When the point defect V$_{O}^{0}$ (site 2 of 3) in NbAl$_{2}$KO$_{6}$ (#15) (40-atom cell) is calculated with HSE, the calculated widest gap in the density of states around E$_{F}$ is 3.049 eV and the calculated energy separation between the highest filled and lowest empty states is 2.674 eV. We ran GGA-PBEsol on Fe$_{9}$Se$_{2}$S$_{6}$ (#139) and found that its V/N is 13.9 Å3/atom.